With DFT-PBEsol, we obtain for neutral boron at an interstitial site (B_i) in NiH (Fm-3m) (supercell size: 32 atoms) an electronic density of states near the Fermi level (within about 0.4 eV) of 0.360 states/eV per atom.
Calculations on BiInCa4 (P4mm) with PBE+SOC (remark: doubtful) yield an electronic density of states near the Fermi level (within about 0.4 eV) of 0.669 states/eV per atom.
Calculations on niobium incorporated on the titanium sublattice (Nb_Ti) in C54-TiSi2 (with 8.33% niobium) with revTPSS yield an electronic density of states near the Fermi level (within about 0.4 eV) of 0.337 states/eV per atom.
With DFT-PBEsol, we obtain for Sn2Si4C5Ge (Cm) an electronic density of states near the Fermi level (within about 0.4 eV) of 0.125 states/eV per atom.
Calculations on neutral antisite gallium on the antimony sublattice (Ga_Sb) (next to 4 B) in GaBSb2 (P3m1) (supercell size: 32 atoms) with DFT-PBEsol yield an electronic density of states near the Fermi level (within about 0.4 eV) of 0.141 states/eV per atom.
With DFT-PBE, we obtain for zinc incorporated on the indium sublattice (Zn_In) (4-fold site) in TlIn3SbBi3 (Amm2) (with 16.7% zinc) an electronic density of states near the Fermi level (within about 0.4 eV) of 0.436 states/eV per atom.
With PBE+D3(BJ), we obtain for TaMoSe4 (P-6m2) (under -0.75% of biaxial strain in the (0001) plane) an electronic density of states near the Fermi level (within about 0.4 eV) of 0.370 states/eV per atom.
Calculations on Cd substituting for Ag (site 1 of 2) in Ag3Cu3Sn2 (Pmm2) (under -0.75% of biaxial strain in the (100) plane (on the ordered crystal's own axes), 16.7% Cd) with DFT-r2SCAN yield an electronic density of states near the Fermi level (within about 0.4 eV) of 0.249 states/eV per atom.
Calculations on phosphorus incorporated on the silicon sublattice (P_Si) (next to 3 C) in Si3C (R-3m) (with 4.17% phosphorus) with DFT (LDA) yield an electronic density of states near the Fermi level (within about 0.4 eV) of 0.251 states/eV per atom.
With DFT-r2SCAN, we obtain for cadmium incorporated on the silver sublattice (Cd_Ag) (13-fold site) in SnNiAg2 (P4/nmm) (with 25% cadmium) an electronic density of states near the Fermi level (within about 0.4 eV) of 0.381 states/eV per atom.
With DFT-PBEsol, we obtain for Re2Ti (P6_3/mmc) an electronic density of states near the Fermi level (within about 0.4 eV) of 1.096 states/eV per atom, a G_VRH of 72.27 GPa, a VRH Young's modulus of 199.5 GPa, an elastic stiffness constant C11 of 381.8 GPa, an elastic stiffness constant C12 of 246.0 GPa and an elastic stiffness constant C13 of 205.3 GPa.
Calculations on NbTiCN (I-4m2) with DFT-r2SCAN yield an electronic density of states near the Fermi level (within about 0.4 eV) of 0.330 states/eV per atom and a ΔH_mix relative to NbTiN2 (P4/mmm) and NbTiC2 (P4/mmm) of -38.55 meV per atom.
With DFT-r2SCAN, we obtain for phosphorus incorporated on the germanium sublattice (P_Ge) in Si4GeC3 (P-43m) (1 in every 4 substituted) an electronic density of states near the Fermi level (within about 0.4 eV) of 0.040 states/eV per atom.
With r2SCAN+SOC, we obtain for cadmium incorporated on the tin sublattice (Cd_Sn) in Sn2CuAuNi4 (R-3m) (1 in every 8 substituted) an electronic density of states near the Fermi level (within about 0.4 eV) of 0.549 states/eV per atom.
With DFT-PBEsol, we obtain for Sn3In (Fm-3m) (remark: doubtful) an electronic density of states near the Fermi level (within about 0.4 eV) of 0.571 states/eV per atom.
With DFT-PBEsol, we obtain for WTiCP (R3m) an electronic density of states near the Fermi level (within about 0.4 eV) of 0.492 states/eV per atom.
With DFT-r2SCAN, we obtain for a neutral silicon vacancy (V_Si) (next to 2 Co and 2 Ni) in NiCo3Si8 (Cmmm) (supercell size: 24 atoms) an electronic density of states near the Fermi level (within about 0.4 eV) of 0.353 states/eV per atom.
Calculations on aluminum incorporated on the zinc sublattice (Al_Zn) in LaZn2 (Fd-3m) (with 25% aluminum) with WC yield an electronic density of states near the Fermi level (within about 0.4 eV) of 0.574 states/eV per atom.
With DFT-PBEsol, we obtain for Si3Ge2Sn (P3m1) an electronic density of states near the Fermi level (within about 0.4 eV) of 0.109 states/eV per atom.
With DFT-PBEsol, we obtain for CuNb (P6_3/mmc) an electronic density of states near the Fermi level (within about 0.4 eV) of 0.856 states/eV per atom.
With DFT-PBEsol, we obtain for HfMoN2 (P-6m2) an electronic density of states near the Fermi level (within about 0.4 eV) of 0.537 states/eV per atom.
Calculations on cubic Laves phase Zn2Hf with DFT-r2SCAN yield an electronic density of states near the Fermi level (within about 0.4 eV) of 0.896 states/eV per atom.
Calculations on boron incorporated on the carbon sublattice (B_C) (4-fold site) in TaSi3C2Ge2 (Pm) (with 25% boron) with r2SCAN+SOC yield an electronic density of states near the Fermi level (within about 0.4 eV) of 0.242 states/eV per atom.
Calculations on NbTaC2 (P4/mmm) with DFT-r2SCAN yield an electronic density of states near the Fermi level (within about 0.4 eV) of 0.328 states/eV per atom and a ΔH_mix relative to TaC (Fm-3m) and NbC (Fm-3m) of -1.551 meV per atom.
Calculations on chromium incorporated on the niobium sublattice (Cr_Nb) in NbP (P-6m2) (12.5% Cr doping, +1.5% biaxial strain in the (0001) plane) with DFT-PBE yield an electronic density of states near the Fermi level (within about 0.4 eV) of 0.379 states/eV per atom.
With r2SCAN+rVV10, we obtain for a neutral zirconium vacancy (V_Zr) (site 2 of 3) in PtZr3S4Te4 (Pm) (supercell size: 24 atoms) an electronic density of states near the Fermi level (within about 0.4 eV) of 0.260 states/eV per atom.
Calculations on Cd3S2Se (I4/mmm) with DFT-r2SCAN (remark: doubtful: the average over energy may be far from the value at the Fermi level itself, and can even change the other way) yield an electronic density of states near the Fermi level (within about 0.4 eV) of 0.039 states/eV per atom.
Calculations on S substituting for P in Ga2Al2N3P (P3m1) (1 in 4) with DFT-PBEsol yield an electronic density of states near the Fermi level (within about 0.4 eV) of 0.106 states/eV per atom.
With DFT-PBE, we obtain for antimony incorporated on the tin sublattice (Sb_Sn) in Sn2Ir (Fm-3m) (with 25% antimony) an electronic density of states near the Fermi level (within about 0.4 eV) of 0.292 states/eV per atom.
With rev-vdW-DF2, we obtain for a neutral carbon interstitial (C_i) in MoSiC2 (P3m1) (supercell size: 32 atoms) an electronic density of states near the Fermi level (within about 0.4 eV) of 0.341 states/eV per atom.
With DFT-PBE, we obtain for Pt substituting for Co (site 2 of 2) in Co4NiSi10 (C2/m) (12.5% Pt) an electronic density of states near the Fermi level (within about 0.4 eV) of 0.268 states/eV per atom.
With DFT-r2SCAN, we obtain for nitrogen incorporated on the carbon sublattice (N_C) (site 3 of 4) in Si2CGe (P3m1) (1 in every 12 substituted) an electronic density of states near the Fermi level (within about 0.4 eV) of 0.138 states/eV per atom.